Crystal, System, Functional, Remark, Result
"hydroxylated α-Al2O3(0001), with 15.3 bridging OH per nm²", "C atom (in C5HF6O2, which has no bond to the surface; bonded to 3 F and C; one of 2 alike) of reacted hexafluoroacetylacetone (enol) (split into C5HF6O2 (with no bond to the surface) and H (on O)), coverage 0.73 per nm²", HSE06 ΔSCF on r²SCAN+rVV10 geometries, "its lab check passed, but had no case like this; other products may be lower", "C 1s core ionization energy (relative to the vacuum level of the surface with no adsorbate, calibrated using one experimental peak) 296.78 eV"
bare Ru(0001) slab, "C atom (in C2H5; bonded to 3 H and C) of the adsorbed product of the step ZnEt2 → ZnEt* + Et*, at a coverage of 0.99/nm²", PBEsol ΔSCF on r²SCAN+rVV10 geometries, "its lab check passed, but had no case like this; the product may have lower forms", C 1s core-electron binding energy (CEBE) from EF on a scale anchored to one measured line 284.41 eV
"hydroxylated monoclinic HfO2(-111), with 2.3 terminal OH and 2.3 bridging OH per nm²", "C atom (bonded to 3 H and C) of intact adsorbed BuSH, coverage 0.76 per nm²", PBEsol ΔSCF on r²SCAN+rVV10 geometries, "its lab check passed, but had no case like this", "C 1s core ionization energy (relative to the vacuum level of the surface with no adsorbate, calibrated using one experimental peak) 289.57 eV"
adsorbate-free CoSi2(111) cut to expose an intact Si-Co-Si sandwich layer, "C atom (bonded to 2 H, C and S) of intact adsorbed BuSH, at a coverage of 0.91/nm²", r²SCAN ΔSCF on r²SCAN+rVV10 geometries, "its lab check passed, but had no case like this", C 1s core-electron binding energy (CEBE) from EF on a scale anchored to one measured line 284.71 eV
α-cristobalite SiO2(101) surface with 4.9 single silanol groups per nm², "C atom (in a molecule with no bond to the surface; bonded to 2 H, O and C; one of 4 alike) of intact adsorbed Si(OEt)4, at a coverage of 0.61/nm²", r²SCAN ΔSCF on r²SCAN+rVV10 geometries, "its lab check passed, but had no case like this", "C 1s core ionization energy (relative to the vacuum level of the surface with no adsorbate, calibrated using one experimental peak) 292.44 eV"
"Si(100)-(2×1), with one OH and one H on each dimer, and every OH on the same side of the row", "C atom (bonded to 3 H and Al; one of 3 alike) of intact adsorbed AlMe3, coverage 0.85 per nm²", HSE06 ΔSCF on r²SCAN+rVV10 geometries, "its lab check passed, but had no case like this; at best metastable, as a reacted form is lower", "C 1s core ionization energy (relative to the vacuum level of the surface with no adsorbate, calibrated using one experimental peak) 287.20 eV"
"Mo(110), with half a layer of O in threefold hollows (2×1)", "C atom (bonded to 3 H and C; one of 2 alike) of intact adsorbed acetone, coverage 0.89 per nm²", RPBE ΔSCF on r²SCAN+rVV10 geometries, -, C 1s core-electron binding energy (CEBE) from EF on a scale anchored to one measured line 285.33 eV
bare Co(0001), "C atom (in CH3; bonded to 3 H, and to 3 Co of the surface) of reacted SiMe3Cl (split into C2H6Si (on Co), CH3 (on Co) and Cl (on Co)), coverage 1.19 per nm²", PBEsol ΔSCF on r²SCAN+rVV10 geometries, "its lab check passed, but had no case like this; other products may be lower", C 1s core-electron binding energy (CEBE) from EF on a scale anchored to one measured line 283.99 eV